Simulation summary

Compound; Symmetry; System; Method; Remark; Result
Ge6S3SeTe2; Pm, monoclinic; neutral Te_Se center, 48-atom cell; HSE06 hybrid DFT; -; "calculated widest gap near the Fermi level 0.710 eV; calculated gap between filled and empty levels 0.710 eV"
KAuI4O12; P1, triclinic; Sn_I center (site 3 of 4), 25% Sn; HSE06 hybrid DFT; -; "calculated widest gap near the Fermi level 1.951 eV; calculated gap between filled and empty levels 0.000 eV"
In2Ga4P3As3; P1, triclinic; -; mTASK; -; "calculated widest gap near the Fermi level 1.232 eV; calculated gap between filled and empty levels 1.232 eV"
LiLa2FeO6; R-3, rhombohedral; Sc_La center, 1 in 8; M05-2X; not the ground state; "calculated widest gap near the Fermi level 4.174 eV; calculated gap between filled and empty levels 4.174 eV; net spin moment of the cell 12 μB; largest spin moment on one atom 3.307 μB"